Calculated properties

We ran r2SCAN+rVV10 on a surface N atom (bonded to H and 2 Si; donating an H bond to N; level with the adsorbate-free surface's top heavy atom) beside reacted Hf(NMe2)4 (split into C6H17HfN3 (on N and Si), H (on N) and C2H6N (on Si)) on bare (101̄0)-oriented β-Si₃N₄ surface (coverage 0.76 per nm²) (remark: other products may be lower) and found that its bond length N-H is 1.06 Å, its shortest bond length N-Si is 1.69 Å, its longest bond length N-Si is 1.71 Å and its hydrogen-bond length from H to its acceptor (donated to N) is 1.80 Å.